First-principles data

At the r²SCAN level, the (010) surface of Sr2Ag (space group C2/m) (8.6 Å film) shows a WF of 2.62 eV.
According to HSE06, the (1 0 1) surface of Au₂Zn₂In (space group I4/mmm) (film thickness 10.7 Å) has a WF of 4.16 eV.
At the PBEsol level, the (112̄0) surface of Co₃Cu₅ (space group R3̄m) (film thickness 6.2 Å) shows a WF of 4.59 eV.
At the r2SCAN+D3(BJ) level, a 2D sheet of Sn₂Se₃ (space group P3̄m1) (1L nanosheet) shows a WF of 5.05 eV.
According to PBEsol, the (112̄0) surface of PtSbSe (space group P3m1) (film thickness 11.7 Å) has a WF of 4.96 eV.
According to r²SCAN, the (010) surface of FeCo5 (space group Cmmm) (21.0 Å film) has a WF of 4.40 eV.
At the r²SCAN level, the (1 0 1) surface of Zr₅Te₄ (space group I4/m) (film thickness 7.2 Å) shows a WF of 3.65 eV.
At the PBEsol level, the (1 1 0) surface of MnPdGa₂ (space group P4/mmm) (film thickness 5.9 Å) shows a WF of 4.71 eV.
At the PBEsol level, the (101̄0) surface of Nb₂CuZn₃ (space group P6₃/mmc) (film thickness 8.7 Å) shows a WF of 3.92 eV.
According to HSE06, the (1 0 1) surface of TiRu₅Si₄ (space group P4/mmm) (film thickness 8.6 Å) has a WF of 4.13 eV.
According to HSE06, a (110)-oriented film of Cu₈Sb (thickness ~11 Å, Mn replacing the outermost Cu atoms) has a WF of 4.27 eV.
At the HSE06 level, the (0 0 1) surface of TaPt₂ (space group Cmcm) (film thickness 11.8 Å) shows a WF of 5.01 eV.
At the r²SCAN level, the (1 0 0) surface of K₂NaCdF₆ (space group I4/m) (film thickness 9.0 Å) shows a WF of 8.02 eV.
At the r2SCAN+D3(BJ)-ATM level, the (1 1 0) surface of Ba₃Au₃Ag₂ (space group Cmcm) (film thickness 8.8 Å) shows a WF of 2.43 eV.
At the HSE06 level, the (1 1 0) surface of Ta₂CN (space group Cmc2₁) (film thickness 12.4 Å) shows a WF of 2.86 eV.
At the PBEsol level, the (101̄0) surface of MgIr₂Sn₂ (space group P3̄m1) (film thickness 11.6 Å) shows a WF of 4.67 eV.